{"formula": "PdPt2Ga2", "sg": "C2/m", "xc": "r²SCAN", "interband contribution to ε_2 at 3 eV": 11, "interband contribution to ε_2 at 5 eV": 7.0}
{"formula": "AgZn15", "sg": "P-6m2", "xc": "r²SCAN", "interband contribution to ε_2 at 3 eV": 13, "interband contribution to ε_2 at 5 eV": 1.7}
{"formula": "SrReCl6", "sg": "R-3", "xc": "r2SCAN+rVV10", "average volume per atom [Å^3/atom]": 26}
{"formula": "Rb2LiCuCl6", "sg": "Fm-3m", "xc": "r²SCAN", "frequency of the uppermost Cl NQR line [MHz]": 18.6}